Compound & Space group & Case & Theory & Remark & Result \\
\hline
NbAlSc$_2$O$_7$(010) surface & Cm, #8 & slab thickness = 4.4 Å & r²SCAN & - & CBM depth below vacuum 1.97 eV \\
RhCr$_5$ & P4/mmm, #123 & Co dopant on a Cr site (13-fold site), 1 in every 20 substituted & r²SCAN & doubtful & DOS within ~0.4 eV of E$_F$ 0.611 states/eV per atom; spin polarization near the Fermi level 64.56 %; net spin magnetic moment per cell 11.83 μB; largest atomic spin magnetic moment 2.790 μB \\
NiRhCa$_2$Ge$_2$ & P$\bar{4}$m2, #115 & - & HSE06 & - & DOS within ~0.4 eV of E$_F$ 0.626 states/eV per atom \\
BiInS & C2/m, #12 & nanosheet, 3-layer stack & r²SCAN+D3(BJ)+SOC & - & VBM depth below vacuum 4.47 eV \\
A15 Cr$_3$Ge & - & Cd dopant on a Ge site, 1 in every 8 substituted & optB88-vdW & - & DOS within ~0.4 eV of E$_F$ 0.766 states/eV per atom \\
Ba3SrMg2S4Br4 & Amm2 & - & HSE06 & - & calculated energy gap 3.48 eV \\
InRu$_2$Ta(110) surface & Fm$\bar{3}$m, #225 & slab thickness = 4.5 Å & BEEF-vdW & - & calculated energy gap 0.00 eV \\
TaGeSb & P4/nmm & (100) surface, 7.4 Å film & r²SCAN+SOC & doubtful: it includes the strain energy of another functional's geometry & surface energy γ 1.54 J m⁻² \\
ZrNaS$_2$ & R$\bar{3}$m, #166 & - & HSE06 & - & calculated energy gap 0.00 eV \\
VGe2O6 & C2/c & - & GGA-PBEsol & - & magnetization M 0.11 μ_B/atom \\
SnW$_3$S$_4$Se$_4$ & Pm, #6 & - & rVV10 & - & DOS within ~0.4 eV of E$_F$ 0.238 states/eV per atom \\
Hg$_3$Cd$_2$Se$_2$Te$_3$ & Cm, #8 & neutral Te monovacancy (next to 4 Cd), pure-element reservoirs, 30-atom supercell & rSCAN & doubtful: it includes the strain energy of another functional's geometry & ΔE$_f$ 2.72 eV \\